Computed values

We ran PBEsol ΔSCF on r²SCAN+rVV10 geometries on a surface Zr atom (bonded to 6 O, and to O of the adsorbate; 1.3 Å below the adsorbate-free surface's top heavy atom; one of 2 alike) beside reacted acetic acid (split into C2H3O2 (on Zr) and H (on O)) on bare m-ZrO₂(1̄11) surface (0.75 nm⁻² coverage) (remark: its lab check passed, but had no case like this; its calibration, in a metal, may not carry over; other products may be lower; less sure for a transition metal in a compound) and found that its Zr 3d5/2 XPS peak position on a binding-energy scale zeroed at the adsorbate-free surface's vacuum level and calibrated with one measured line is 186.51 eV.